- FeIn$_{2}$TiO$_{6}$ [No. 1]: r2SCAN+U effective hole mass at 21 degrees from the direction perpendicular to the a–c plane 44 m_e
- Zr$_{2}$InS [No. 160]: r2SCAN meta-GGA reflectance (λ = 450 nm) 52 %, reflectance (λ = 550 nm) 55 %, reflectance (λ = 633 nm) 55 %, reflectance (λ = 650 nm) 55 %
- Na$_{3}$Zn$_{2}$O$_{4}$ [No. 58]: r2SCAN meta-GGA ΔE$_{f}$ -1.4 eV/atom
- PdAuGa$_{4}$ [No. 141]: r2SCAN meta-GGA hyperbolic spectral bandwidth Δ(ħω) 0.00 eV, mean imaginary part of the interband dielectric function from 800 to 2500 nm 26